Computed values

At the r2SCAN level, Mg5Au (space group Cmcm) shows an unscreened Drude plasma energy of 6.13 eV, a minimum unscreened ħω_p over polarizations of 5.36 eV, an energy of the lowest-lying plasmon of 10.52 eV, a LSPR quality factor −ε′/ε″ (λ = 633 nm) of 2.0, a solar-weighted absorptance of an optically thick sample of 15 % and a luminous transmittance of a 10 nm thick film of 25 %.